Computed values

With r²SCAN, we obtain for chalcopyrite silver gallium disulfide a lowest optical phonon at the zone centre (negative if imaginary) of 34.43 cm⁻¹.

With HISS, we obtain for CuAl2-type AgIn2 (-1.5% biaxial strain parallel to (110)) a lowest optical phonon at the zone centre (negative if imaginary) of 52.32 cm⁻¹.

Calculations on Sc2Si3Ge in R-3m with GGA-PBEsol yield a lowest optical phonon at the zone centre (negative if imaginary) of 57.77 cm⁻¹.

Calculations on Al4SrY in F-43m with DFT-LDA yield a lowest optical phonon at the zone centre (negative if imaginary) of 140.0 cm⁻¹.

Calculations on C4SiTa2W in P3m1 ((0001) in-plane biaxial strain of +1.6%, no out-of-plane cell relaxation) with r²SCAN yield a lowest optical phonon at the zone centre (negative if imaginary) of 61.16 cm⁻¹.

Calculations on beryllium selenide in P4_2/mnm with PET-MAD-S 1.6 (machine-learned potential) yield a lowest optical phonon at the zone centre (negative if imaginary) of 47.29 cm⁻¹, a mean lattice thermal conductivity at 300 K of 39.48 W/(m K), a lattice thermal conductivity across the c axis at 300 K of 32.46 W/(m K), a lattice thermal conductivity along the c axis at 300 K of 53.53 W/(m K) and a mean lattice thermal conductivity at 300 K with a single isotope of each element of 52.71 W/(m K).

Calculations on GaO3Y in R-3c with GGA-PBEsol yield a lowest optical phonon at the zone centre (negative if imaginary) of -115.9 cm⁻¹, a mean electronic relative permittivity of 4.672, a long-wavelength refractive index (mean over directions) of 2.162 and a birefringence (extraordinary less ordinary index) of -0.082.

With GGA-PBEsol, we obtain for Li2NaS4Ta in P-42m (+1.5% biaxial strain parallel to (001)) a lowest optical phonon at the zone centre (negative if imaginary) of 62.04 cm⁻¹, a mean electronic relative permittivity of 2.708, a long-wavelength refractive index (mean over directions) of 1.646 and a birefringence (extraordinary less ordinary index) of -0.095.

Calculations on inverse spinel Mg2SnO4 in Imma with GGA-PBEsol yield a lowest optical phonon at the zone centre (negative if imaginary) of 116.6 cm⁻¹, a mean lattice thermal conductivity at 300 K of 21.60 W/(m K) and a mean lattice thermal conductivity at 300 K with a single isotope of each element of 22.40 W/(m K).

Calculations on Hf3SSe9Sn2 in P3m1 with rVV10 yield a lowest optical phonon at the zone centre (negative if imaginary) of 11.17 cm⁻¹.

Calculations on PdPt6Ti in P4/mmm (+2% biaxial strain parallel to (001)) with r²SCAN yield a lowest optical phonon at the zone centre (negative if imaginary) of 86.82 cm⁻¹.

With PET-OMat-S (machine-learned potential), we obtain for Cr2Zn in I4/mmm (remark: not the ground state) a lowest optical phonon at the zone centre (negative if imaginary) of 135.9 cm⁻¹.

Calculations on Pb2SSe2Sn in P-3m1 with MACE-MPA-0 (machine-learned potential) yield a lowest optical phonon at the zone centre (negative if imaginary) of 36.11 cm⁻¹.

Calculations on ordered Ga0.4In0.6N in R3m with MACE-MPA-0 (machine-learned potential) yield a lowest optical phonon at the zone centre (negative if imaginary) of 53.13 cm⁻¹.

Calculations on Ba2CdO3 in C2/c (lattice fixed to that of Ba2ZnO3) with GGA-PBEsol yield a lowest optical phonon at the zone centre (negative if imaginary) of 42.14 cm⁻¹, a mean electronic relative permittivity of 4.776 and a long-wavelength refractive index (mean over directions) of 2.185.

With rVV10, we obtain for Hf6TeSe3 in Amm2 (+0.5% biaxial strain in the (001) plane) a lowest optical phonon at the zone centre (negative if imaginary) of 64.18 cm⁻¹.

Calculations on BaGa2GeZn in I-4m2 with SevenNet-0 (machine-learned potential) yield a lowest optical phonon at the zone centre (negative if imaginary) of 42.86 cm⁻¹.

Calculations on zinc silicon nitride in R3m with r²SCAN yield a lowest optical phonon at the zone centre (negative if imaginary) of 173.4 cm⁻¹.

Calculations on Br6CsSb in R-3 with GGA-PBEsol yield a lowest optical phonon at the zone centre (negative if imaginary) of 28.84 cm⁻¹.

Calculations on Pt5Ti in Cmmm with SevenNet-0 (machine-learned potential) yield a lowest optical phonon at the zone centre (negative if imaginary) of 42.74 cm⁻¹.

With r²SCAN, we obtain for YRuSi in P4/nmm a lowest optical phonon at the zone centre (negative if imaginary) of 130.5 cm⁻¹.

Calculations on ordered Sn0.5Si0.5S2 in I-4 with r²SCAN yield a lowest optical phonon at the zone centre (negative if imaginary) of 95.31 cm⁻¹, a mean lattice thermal conductivity at 300 K of 5.330 W/(m K), a lattice thermal conductivity across the c axis at 300 K of 4.584 W/(m K) and a mean lattice thermal conductivity at 300 K with a single isotope of each element of 5.437 W/(m K).

With GGA-PBEsol, we obtain for AgBaScSe3 in Cmcm (lattice fixed to that of BaYAgSe3) a lowest optical phonon at the zone centre (negative if imaginary) of 39.05 cm⁻¹.

With HISS, we obtain for BeHgGeS4 in I-4 (on the lattice of BeHgGeSe4) a lowest optical phonon at the zone centre (negative if imaginary) of 47.83 cm⁻¹.